Within LAK on r2SCAN geometries, an O atom (bonded to 2 In, 1 Ga and 1 Zn; 3.43 Å from the defect) at interstitial H (charge -1; as a hydroxyl; nearest metals Zn at 2.4 Å, Ga at 2.7 Å, In at 2.8 Å, In at 2.9 Å and Zn at 3.3 Å) in amorphous InGaZnO4 (remark: such values missed their lab check; a learned potential made the glass; metals trap two of the electrons, and in HSE06 such forms are almost never as stable as charge +1; includes a lasting rearrangement of the glass) is found to have a NQCC C_Q for ¹⁷O of 2.18 MHz.